Calculated properties

Crystal; Symmetry; Functional; Remark; Formation energy [eV per atom]
InBiSe2; C2/c, #15; SG4; doubtful: it includes the strain energy of another functional's geometry; -0.30
VW3S2Se6; P-6m2, #187; HSE06+D3(BJ); doubtful: it includes the strain energy of another functional's geometry; -0.75
AgGaP2Se6; P-31c; r²SCAN+D3(BJ); -; -0.27
HgZn3Se4; I-42m, #121; HSE06; -; -0.72
Ag2IrBr6; R-3; r²SCAN+D3(BJ); -; -0.56
Y4AlS3; I4/mmm, #139; HSE06; -; -1.76
TaPt5; P-62m, #189; PBEsol; -; -0.48
ZrCoSi; P6_3mc, #186; PBEsol; -; -0.82
Ca5Al4Sn; P4/mmm; r2SCAN; -; -0.30
In2Al5P6As; R3m, #160; LAK; -; -0.63
Bi2Sb2SeTe5; Cm; r²SCAN+D3(BJ); -; -0.22
Na3Sc3Ga2N6; P-6, #174; PBEsol; doubtful: it includes the strain energy of another functional's geometry; -0.78
LaZrNO2; Pmma, #51; PBEsol; -; -2.75
GeSb2Se2Te2; R-3m; r2SCAN; -; 0.06
Hg3Sn2S2Te3; R3m, #160; r2SCAN; -; -0.14
Mg2ZrRh4Ge; P4/mmm; MACE-MPA-0 (machine-learned potential); -; -0.74
La3LuBiSb3; Amm2, #38; GAM; -; -0.66
Y6C2N; C2/m, #12; rSCAN; doubtful: it includes the strain energy of another functional's geometry; -0.75
MgMoF6; P-31c; r2SCAN; -; -3.12
Ac2Y4O8IBr; I4/mmm; PBEsol; -; -3.25
Sc2Te2S; R-3m, #166; rev-vdW-DF2; -; -1.46
TaWCo2; P2_1/m, #11; r2SCAN; -; 0.09
Ag2SnSe2Te; Cmc21; PBEsol; -; -0.14
TaZrW2C4; P2/m, #10; HSE06; -; -0.36
Ca3PbSe4; Imma; WC; doubtful: it includes the strain energy of another functional's geometry; -1.76
CrNiAl2; P4/mmm, #123; r2SCAN; -; -0.36
PbGeAs2; P-4m2, #115; PBEsol; -; 0.23
Ta6GeSb; Pm-3; optB88-vdW; doubtful: it includes the strain energy of another functional's geometry; 0.00
SrMgS2O8; R-3, #148; r2SCAN; -; -2.30
TiPd4Ge3; I4/mmm, #139; optB88-vdW; doubtful: it includes the strain energy of another functional's geometry; -0.36
ScAl2B5N8; P3m1, #156; r²SCAN+D3(BJ)-ATM; -; -0.50
Bi3S3Se2; I4/mmm, #139; r²SCAN-L; doubtful: it includes the strain energy of another functional's geometry; -0.10